Task: estimate the PBEsol result for FeCoB2 (Pmc2_1).
Answer: lattice parameter a 3.005 angstrom, b 3.909 angstrom, lattice constant c 5.192 angstrom, ρ 7.428 g/cm³, average nearest-neighbor distance 1.951 angstrom and minimum interatomic distance 1.823 angstrom

Q: What does PET-OMat-S (machine-learned potential) give for a freestanding sheet of ZrSnS2TeSe?
A: The enthalpy of mixing from the two-dimensional end members ZrSnS2Se2 and ZrSnS2Te2 of the same structure type is 2.168 meV/atom.

Task: estimate the vdW-DF2 result for Sn on the Y site in YF3 (Pm-3m) (1 in 8) (remark: doubtful: it includes the strain energy of another functional's geometry).
Answer: substitution energy 8.78 eV

Q: What does HSE06 give for a neutral O vacancy (site 2 of 6) in monoclinic WO3 (P2_1/c) (32-atom cell)?
A: The calculated energy gap between occupied and unoccupied states is 0.000 eV.